Computed values

According to r2SCAN+rVV10 on rescaled PBEsol geometries, the (775) surface of Pt (Fm-3m) (unreconstructed, vicinal to (111)) (remark: not checked against measurements; run without spin, though a magnetic state lies lower) has a surface energy per unit area of 2.1 J m-2. Experimentally, Pt (Fm-3m) has a mean surface energy of 2.28 J/m² (polycrystal).
At the r2SCAN+rVV10 level, Mo_2 on Si(111) terminated with 1 ML CH$_3$, counted as one CH$_3$ per top Si atom (without surface reaction) (remark: this method missed its lab check; rests on an intact structure that is metastable against reacting with the surface) shows an energy of the heaped or upright form less the flat-lying form of 0.08 eV.
According to LDA on rescaled PBEsol geometries, the step running along [$\bar{1}$2$\bar{1}$0] that results from misorientation towards (0001) on the (10$\bar{1}$1) surface of ruthenium (P6$_3$/mmc, hexagonal) ((30$\bar{3}$4) vicinal slab, no reconstruction, step height 1 layer, terrace width 15.6 Å, short first interlayer spacing on the terrace, second-lowest-energy step-edge termination (PBEsol), minimum coordination number 7 at Ru) (remark: the same calculation in r2SCAN+rVV10 missed its lab check; depends on the convention for the terraces' area, here their perpendicular projection) has a step energy per repeat unit along the edge of 495 meV and a step energy per unit length of 185.1 meV/Å.
According to r2SCAN ΔSCF, an O atom (neighbours Ga at 1.76 Å (which has 4 O), Zn at 1.96 Å (3 O), Zn at 1.97 Å (3 O); 2.61 Å from the defect) at an O vacancy holding two H (charge 0; as two H on metals; the missing O was bonded to 1 In and 3 Zn; nearest metals Zn at 1.9 Å, In at 2.0 Å, Zn at 2.1 Å, Zn at 2.9 Å and Zn at 3.1 Å) in low-density non-crystalline InGaZnO$_4$ (mass density 4.75 g/cm³) (remark: not checked against measurements; a learned potential made the glass) has a core-electron binding energy shift ΔCEBE of O 1s from the O mean in the defect-free film of -0.56 eV.
According to HSE06 + one-dimensional multiphonon theory, O on P's site next to Zn on Ga's site in zinc-blende GaP (F-43m) (net spin 1 μB at charge -1 and 0 μB at charge -2) (remark: one charge is never the lowest (negative U); the pair isn't bound at some charges; one vibration describes it poorly; from an extrapolated curve; other routes probably dominate; such values missed their lab check badly, and real capture can be far faster) has a σ$_p$(T = 300 K) for direct multiphonon capture of a hole at a defect of charge -2 of 7.2e-19 cm², a σ$_p$(T = 150 K) for direct multiphonon capture of a hole at a defect of charge -2 of 2.3e-20 cm², a σ$_p$(T = 450 K) for direct multiphonon capture of a hole at a defect of charge -2 of 6.8e-18 cm², a hole capture coefficient C$_p$ at 300 K by direct multiphonon capture, initial charge state -2 of 1e-11 cm³/s and a local Arrhenius activation energy of the cross-section for capturing a hole at charge -2, near 300 K of 0.15 eV.
According to HSE06 (relaxed in HSE06) + transition-state theory with r2SCAN prefactors, interstitial H in amorphous In-Ga-Zn oxide (In:Ga:Zn = 4:2:3) (168-atom sample no. 2) (remark: a learned potential made the glass; the activation energy is too high, to judge by measurements) has an Arrhenius activation energy of the defect diffusivity (q = +1, 100–400 °C) of 1.49 eV and a log10 D$_0$ (cm²/s), q = +1, 100–400 °C of -0.7.
At the r2SCAN+rVV10 level, cubic zinc-blende AlN with Si substituted on 12.5% of the cation sites and 4.17% of the cation sites left vacant for charge compensation (zero pressure, one Al$_{40}$Si$_6$N$_{48}$ SQS) shows an Al effective coordination number of 3.9, a mean bond distance of Al to its bonded neighbours of 1.884 Å, a Si effective coordination number of 3.9, a mean bond distance of Si to its bonded neighbours of 1.760 Å, a N effective coordination number of 3.8 and a mean bond distance of N to its bonded neighbours of 1.862 Å.
According to HSE06 on r2SCAN geometries, Ti-doped InGaZnO$_4$ (R3m, 11.1% of Zn sites substituted, 1.4×10²¹ cm⁻³) (crystalline, Ga and Zn in distinct layers, ordered neutral dopants, lattice constants fixed at pristine r2SCAN values, SOC neglected) (remark: this method missed its lab check; the Fermi level is uncertain) has an E$_F$ − E$_{VBM}$ of 4.350 eV and an energy upshift ΔE of the fundamental absorption edge of 1.366 eV.
According to transition-state theory on HSE06-D3(BJ)//r2SCAN+rVV10 with a ωB97M-V cluster correction, the etch step (*GeH)(*Si)2SiF + HF(g) + H2O(g) → (*Si)2SiF2 + *GeH2 + H2O(g) (HF breaking the Si-Ge dimer bond, with H2O as the proton's relay) on hydrogen-passivated Si$_{0.5}$Ge$_{0.5}$(100)-2×1 surface with a single H bonded to every dimer atom (reacting Si initially bonded to F (1.62 Å), Si (2.35 Å), Si (2.36 Å) and Ge (2.46 Å), breaking the 2.46 Å bond, cell area 1.22 nm²) (remark: r2SCAN+rVV10 missed its lab check on barriers; one random arrangement of the alloy) has a log10(k/s⁻¹) for barrier crossing from the adsorbed state at 25 °C of -4.0, a log10(k/s⁻¹) for barrier crossing from the adsorbed state at 250 °C of 2.3 and a log10(k/s⁻¹) for barrier crossing from the adsorbed state at 600 °C of 5.6.
According to B2GP-PLYP-D3(BJ)//ωB97X-D3(BJ), the gas-phase ion-pair formation e⁻ + Al(OiPr)3 → Al(OiPr)2⁻ + OiPr⁺ (rearranged) + e⁻ (remark: not checked against measurements) has a thermodynamic threshold energy at 0 K of 9.17 eV.
According to RPBE-D3//r2SCAN+rVV10, BF$_3$ on hydroxylated rutile SnO$_2$(110) (4.7 terminal OH, 4.7 bridging OH per nm²) (undissociated, 0.78 molecules/nm²) (remark: not checked against measurements; depends on the slab's thickness; a bond of the surface opens) has a ΔE$_{ads}$ (negative means binding) of -0.81 eV.
According to a collision-limit estimate on PBE0-D3(BJ), the gas-phase reaction Ti(tBu)(OMe)3 → Ti(OMe)3 + tBu (remark: not checked against measurements) has an upper-bound log10 k(p→∞) at 200 °C, with k in s⁻¹ of 1.0, an upper-bound log10 k(p→∞) at 300 °C, with k in s⁻¹ of 4.6 and an upper-bound log10 k(p→∞) at 400 °C, with k in s⁻¹ of 7.2.
According to RPBE on rescaled r2SCAN geometries, a free-standing 1.23 nm thick (111) film of CoSi2 (Fm-3m) (12 atomic layers, both faces Si-terminated and cut 0.77 Å above the next Co layer, with 8.2 O atoms/nm² adsorbed in an ordered layer on the top face, 300 K, current along [10-1]) (remark: not checked against measurements) has a G$_{ball}$/W of 12.7 G₀/nm, a Sharvin conductance per unit cross section G$_{Sh}$/A of 0.794 ×10¹⁵ S/m², a (G$_{bal}$/A)/(G$_{bal}$/A)_bulk of 1.01, a conductivity ratio σ/σ$_{bulk}$ assuming equal, constant relaxation times of 0.731 and a G$_{bal}$/G$_{bal}$,clean along the same crystal direction of 0.951.
At the DD-RSH-CAM level, As on the W site in 2H-tungsten diselenide shows a nearest-neighbour distance d$_{NN}$ of As (neighbour: Se), charge 0 of 2.49 Å, an off-centre displacement of the As atom at charge 0 of 0.58 Å, a nearest-neighbour distance d$_{NN}$ of As (neighbour: Se), charge -1 of 2.50 Å and an off-centre displacement of the As atom at charge -1 of 0.58 Å.
At the rev-vdW-DF2 level, the elementary step Al(CH$_2$CHCH$_2$)I$_2$* → AlI$_2$* + CH$_2$CHCH$_2$* on IrAl(110) with mixed Al/Ir termination (remark: this method puts whole depositions too far uphill) shows a reaction energy with each species adsorbed separately of -0.02 eV.
According to PBE0-D3(BJ) on r2SCAN+rVV10 geometries, the reaction Si-CH3 + NH3 → Si-NH2 + CH4 of one molecule with one Si-CH3 bond in porous organosilicate glass (SiCOH) with a CH3:Si ratio of 2:3 (Si$_{27}$C$_{18}$O$_{45}$H$_{54}$ model) (3-bond average, typical sites) (remark: barely checked against measurements; the glass is a bond-switching model; probably about 0.2 eV too low, to judge by coupled cluster on molecules) has a saddle-point energy (isolated molecule + pristine glass taken as zero) of 2.23 eV and a reaction barrier measured from the molecule's most stable state beside the bond of 2.56 eV.
At the LAK on r2SCAN geometries level, an O atom (bonded to 1 In and 2 Ga; 3.98 Å from the defect) at interstitial H (charge -1; as H on metal; nearest metals In at 1.8 Å, In at 1.9 Å, Ga at 2.8 Å, Ga at 3.0 Å and Ga at 3.7 Å) in amorphous In-Ga mixed oxide with a molar In-to-Ga ratio of 3:1 (remark: such values missed their lab check; a learned potential made the glass; usually not the lowest form at this charge) shows a C_Q (e²qQ/h) of ¹⁷O of -4.86 MHz.
According to HSE06, Zr on Si's site in alpha-quartz SiO2 (P3221) (charge -1, spin 1/2, about C2 symmetry, nucleus: O with 2 Si at 1.61 to 1.62 Å, 3.52 Å from the atom with the most spin, mean of 2 alike) (remark: a lower, rearranged state exists) has a ¹⁷O isotropic hyperfine coupling constant of -10.4 MHz, a ¹⁷O anisotropic HFCC A$_{aniso}$ (A∥ = A$_{iso}$ + 2A_aniso) of -0.58 MHz, an e²qQ/h for ¹⁷O of -5.51 MHz, a η$_Q$ of 0.20, a N↑ − N↓ in the atom's Voronoi cell of 0.016 electrons and a N$_s$↑ − N$_s$↓ in the atom's PAW sphere of 0.001 electrons.
According to r2SCAN+rVV10 with PBEsol's Born charges and ε∞, a rutile-type TiO$_2$–SnO$_2$ superlattice with (110) interfaces (1 and 3 cation planes in turn, stress-free, space group Pm, the ideal rutile cell's axes a ≤ b, single domain at 0 K and fixed strain) (remark: this method missed its lab check; undoped rutile TiO2 comes out much too soft) has a lowest principal static dielectric constant of 15.8, a second-largest eigenvalue of the total (electronic + ionic) dielectric tensor of 17.7 and a largest eigenvalue of the static dielectric tensor of 49.4.
At the PBEsol level, Mg-doped rutile TiO$_2$ with 1 Mg replacing Ti and 1 O vacancy per 8 formula units (most stable configuration considered, (110) epilayer with +2% biaxial strain, P1 symmetry, undistorted rutile axes ordered so that a ≤ b, one domain, fixed cell, 0 K) (remark: the same calculation in r2SCAN+rVV10 missed its lab check; for one orientation of the dopants; the cell is polar, so this may be a frozen ferroelectric's response; undoped rutile TiO2 comes out much too soft) shows an out-of-plane dielectric constant between fields of ±1 MV/cm of 49.9, a polarisation response to a 1 MV/cm field normal to the film, in the less polarisable sense of 4.25 μC/cm2 and a stored energy density at an out-of-plane field of 1 MV/cm in the stiffer direction of 2.10 J/cm³.
At the a collision-limit estimate on ωB97M(2)//PBE0-D3(BJ) level, the gas-phase reaction ZnCl(dmae) → ZnCl + dmae (dmae: 2-dimethylaminoethoxo) (remark: not checked against measurements) shows an upper-bound log10 k(p→∞) at 200 °C, with k in s⁻¹ of -27.6, an upper-bound log10 k(p→∞) at 300 °C, with k in s⁻¹ of -19.4 and an upper-bound log10 k(p→∞) at 400 °C, with k in s⁻¹ of -13.6.
According to r2SCAN, interstitial O in amorphous In-Ga-Zn oxide (In:Ga:Zn = 2:1:1) (charge 0, as a peroxide ion, with O bonded to In at 2.18 Å, Ga at 2.19 Å, In at 2.24 Å, and O bonded to In at 2.11 Å) (remark: a learned potential made the glass) has a bond length d(O-O) of 1.469 Å, a highest harmonic wavenumber of the defect with the host atoms frozen of 910 cm⁻¹ and an average partial charge of that oxygen from Bader analysis of -0.70 e.
At the ωB97M-V//ωB97X-D3(BJ) level, the gas-phase dissociation GaMe(OH2)⁺ → Ga(OH2)⁺ + CH3 (remark: not checked against measurements) shows an energy of dissociation at 0 K of 0.78 eV.
According to r2SCAN, an O atom (bonded to 3 In and 1 Zn; 3.48 Å from the defect) at an O vacancy (charge 0; the missing O was bonded to 2 In and 1 Zn; nearest metals In at 1.4 Å, In at 2.1 Å, Zn at 2.2 Å, In at 3.2 Å and Zn at 3.3 Å) in amorphous In-Ga-Zn oxide (In:Ga:Zn = 5:1:3) (remark: such values missed their lab check; a learned potential made the glass) has a C_Q (e²qQ/h) of ¹⁷O of -1.03 MHz and an asymmetry parameter η of the electric field gradient tensor of 0.25.
At the scalar-relativistic CCSD(T) level, the Ru + Cd system (two neutral atoms in free space) (lowest-energy state found, zero impact parameter, as a function of c.m. collision energy) (remark: not checked against measurements) shows a r$_{min}$ at 1000 eV of 0.700 Å and a r$_{min}$ at 3000 eV of 0.502 Å.
At the PBEsol ΔSCF on r2SCAN+rVV10 geometries level, an N atom (bonded to 2 C) of intact adsorbed 1,2,4-triazole on bare Cu(111) (coverage 1.14 per nm²) (remark: not checked against measurements; a charge-transfer final state, so the main line may lie higher) shows a core-level N 1s binding-energy shift (relative to N bonded to 2 C in gaseous triazole, after adding the adsorbate-free surface's work function) of -0.90 eV.
According to B2GP-PLYP-D3(BJ)//ωB97X-D3(BJ), the gas-phase dissociative electron attachment e⁻ + MoOCl(NMe2) → MoOCl⁻ + NMe2 (remark: not checked against measurements; a ground state's spin is unsure) has a thermodynamic threshold energy at 0 K of 2.04 eV.
At the r2SCAN level, C on O's site next to Ta on Hf's site in monoclinic HfO2 (P21/c) (charge +3, at a 3-fold site of O, C1 symmetry) (remark: the structure may be metastable in r2SCAN) shows an average C–O bond length over 2 bonds to the defect C of 1.518 Å and a net spin magnetic moment of 0 μ_B.
At the HSE06 on r2SCAN geometries level, an O atom (neighbours Ga at 1.91 Å (which has 4 O), Zn at 2.04 Å (4 O), In at 2.14 Å (5 O), In at 2.21 Å (6 O); 3.8 Å from the defect) at an O vacancy (charge +2; the missing O was bonded to 2 In, 1 Ga and 1 Zn; nearest metals Ga at 2.3 Å, In at 2.3 Å, In at 2.5 Å, Zn at 2.7 Å and In at 3.6 Å) in amorphous In-Ga-Zn oxide (In:Ga:Zn = 4:1:1) (remark: such values missed their lab check; a learned potential made the glass; includes a lasting rearrangement of the glass) shows a C_Q (e²qQ/h) of ¹⁷O of 1.89 MHz and an asymmetry parameter η of the electric field gradient tensor of 0.74.
According to r2SCAN-D4//ωB97X-D3(BJ), the bimolecular abstraction CuCl + SiH$_3$ → Cu + SiH$_3$Cl in the gas phase (remark: the same calculation in ωB97M-V missed its lab check on activation energies; the saddle lies below the separated products) has a Δ‡H at 298 K (doublet PES, referenced to separated reactants) of -92.1 kJ mol⁻¹.
According to r2SCAN, a neutral missing Nb atom in niobium diboride (P6/mmm, hexagonal) (remark: not checked against measurements; the ideal crystal is unstable in this method) has a formation energy referenced to bulk Nb of 1.35 eV.
According to ωB97M-V/SMD//B3LYP-D4 with no outer waters, the monocation [Cr(C$_6$H$_4$O$_2$)(H$_2$O)$_4$]⁺ in water solution (octahedral, quartet, ligand bound by 2 phenolic O; ligand, in any protonation state: catecholate) has a highest occupied orbital eigenvalue ε$_H$ of -7.617 eV, a LUMO level (possibly a diffuse orbital) of 0.444 eV, a continuum-model energy of solvation of -393.7 kJ mol⁻¹ and a dipole moment about the center of mass of 18.82 D.